Calculated properties

We ran hybrid DFT (HSE06) on Cl on O's site in monoclinic ZrO2 (P21/c) (charge 0, spin 1/2, on the O site with 3 Zr at a mean 2.09 Å, about C1 symmetry, nucleus: Zr with 6 O at 2.10 to 2.27 Å and 1 Cl at 2.44 Å, with the most spin) (remark: hardly checked against measurements for such a metal; the orbital term is left out, and may be large; the isotropic part lacks core polarization) and found that its axial hyperfine parameter b of ⁹¹Zr (defined by A∥ = a + 2b) is -10.6 MHz.